Calculated properties

| Crystal | Symmetry | Theory | Remark | Result |
|---|---|---|---|---|
| AlIn3Zn2Zr6 | I4mm | PET-OMAD-S (machine-learned potential) | without LO-TO splitting | highest optical phonon frequency at Γ 275 cm⁻¹ |
| Cu2STe2Zr | C2/m | DFT-PBEsol | - | bulk modulus B 51 GPa |